layer of (100)-oriented o-Hf0.5Zr0.5O2 with an amorphous SiO2 underlayer, O atom (bonded to 2 Si at 1.61 to 1.62 Å with an angle of 132°; 2.2 Å from the defect's centre; 5.7 Å into the amorphous SiO2 from the other interface) at an O vacancy (charge 0; 5.8 Å into the amorphous SiO2 from the interface) in a stack by HSE06 hybrid DFT (remark: one small model of the interface; the alloy is an ordered stand-in) → q_IAO(O) in the ground state -0.92 e
ZrO2 on Al2O3 (both amorphous), O atom (bonded to 2 Al at 1.79 to 1.98 Å and 1 Zr at 2.04 Å; 4.8 Å from the defect's centre; 0.2 Å into the amorphous Al2O3 from the interface) at an O vacancy (charge 0; 0.9 Å into the amorphous Al2O3 from the interface) in a stack by HSE06 hybrid DFT (remark: one small model of the interface; includes a wider rearrangement of the stack) → q_IAO(O) in the ground state -0.84 e
amorphous HfO2 on amorphous In2O3, O atom (bonded to 1 N at 1.38 Å, 1 Hf at 2.16 Å and 1 In at 2.32 Å; bonded to the added N; 0.9 Å into the amorphous In2O3 from the interface) at an O vacancy with added N (charge +4; spin moment 1 μB; 0.3 Å into the amorphous In2O3 from the interface) in a stack by HSE06 hybrid DFT (remark: one small model of the interface; includes a wider rearrangement of the stack; atoms move off their sites) → q_IAO(O) in the ground state -0.47 e
HfO2/SiO2 on Si(001), O atom (bonded to 3 Hf at 2.09 to 2.17 Å; 4.8 Å from the defect's centre; 3.3 Å into the amorphous HfO2 from the SiO2/HfO2 interface nearest the channel's upper face) at an O vacancy (charge 0; 2.7 Å into the amorphous HfO2 from the SiO2/HfO2 interface nearest the channel's upper face) in a stack by HSE06 hybrid DFT (remark: one small model of the interface) → q_IAO(O) in the ground state -0.78 e
Si4O5N2 on (001) silicon, O atom (bonded to 2 Si at 1.62 to 1.68 Å with an angle of 129°; 2.1 Å from the defect's centre; 5.3 Å into the amorphous Si4O5N2 from the other interface) at a Si dangling bond (backed by two N and one O) with added Cl (charge 0; 4.2 Å into the amorphous Si4O5N2 from the interface) in a stack by HSE06 hybrid DFT (remark: one small model of the interface) → q_IAO(O) in the ground state -0.90 e
SiO2 on Si(001) under 1.5% biaxial compression, O atom (bonded to 2 Si at 1.62 to 1.64 Å with an angle of 131°; 2.5 Å from the defect's centre; 2.9 Å into the amorphous SiO2 from the interface) at an O vacancy (charge 0; 2.7 Å into the amorphous SiO2 from the interface) in a stack by HSE06 hybrid DFT (remark: one small model of the interface) → q_IAO(O) in the ground state -0.92 e
La2O3 on HfO2 (both amorphous), O atom (bonded to 3 La at 2.31 to 2.36 Å; 3.9 Å from the defect's centre; 6.3 Å into the amorphous La2O3 from the interface) at an O vacancy (charge +2; 3.5 Å into the amorphous La2O3 from the interface) in a stack by HSE06 hybrid DFT (remark: one small model of the interface; includes a wider rearrangement of the stack) → q_IAO(O) in the ground state -0.72 e
HfO2/GaN(0001) interface, O atom (bonded to 1 Ga at 1.97 Å and 2 Hf at 2.05 to 2.11 Å; 2.3 Å from the defect's centre; 1.0 Å into the amorphous HfO2 from the interface at the Ga face (0001) of GaN) at an O vacancy (charge +2; 2.5 Å into the amorphous HfO2 from the interface at the Ga face (0001) of GaN) in a stack by HSE06 hybrid DFT (remark: one small model of the interface) → q_IAO(O) in the ground state -0.74 e
Al2O3 on the cation-terminated In0.5Ga0.5As(001) surface, O atom (bonded to 3 Al at 1.75 to 1.86 Å; 1.6 Å from the defect's centre; 2.2 Å into the amorphous Al2O3 from the interface) at an O vacancy (charge 0; 1.7 Å into the amorphous Al2O3 from the interface) in a stack by HSE06 hybrid DFT (remark: one small model of the interface; the alloy is an ordered stand-in; includes a wider rearrangement of the stack; its carriers may lie in a trap of the stack's own) → q_IAO(O) in the ground state -0.89 e